| formula | functional | shortest distance across [Å] | interface dipole [eV] |
|---|---|---|---|
| Fd-3m SrPd2(100) on Fm-3m BaO(100) | r²SCAN+rVV10 | 2.16 | 1.83 |
| bcc Cr(100) on an orthorhombic KO(010) substrate | r²SCAN+rVV10 | 2.08 | 3.11 |
| tetragonal Sn(110) on a tetragonal SrS2(112) substrate | r²SCAN+rVV10 | 2.69 | 1.24 |
| rock-salt HoS(100) on a rock-salt LiI(100) substrate | r²SCAN+rVV10 | 2.46 | 0.57 |